Computed values

Within DFT (r2SCAN), tetragonal La2AgPtGa4Al8 (I4/mmm, #139) is found to have a mass density of 5.814 g/cc, an avg. NN distance rNN of 2.616 Å, an a-axis lattice constant of 6.117 Å, a c-axis length of 16.42 Å and an average Ag-site bond length (8 nearest neighbors) of 2.625 Å.
orthorhombic ZnVAlO4 (Imma, #74) (spins alternating (110) planes) was studied in DFT (r2SCAN), where its volume per atom equals 10 Å³ per atom.